PET-OMAD-S (machine-learned potential) run on tetragonal AgAuZr2 (P4mm) finished: formation enthalpy = -0.36 eV atom⁻¹